Computed values

clean Ir(111), reaction SiCl4 → SiCl3* + Cl* (dissociative adsorption), 1.02 nm² cell; r2SCAN+rVV10; Bader partial charge of the reacting iridium atom at the transition state: 0.11 e; Bader partial charge of the reacting silicon atom at the transition state: 2.17 e; Bader partial charge of the reacting chlorine atom at the transition state: -0.48 e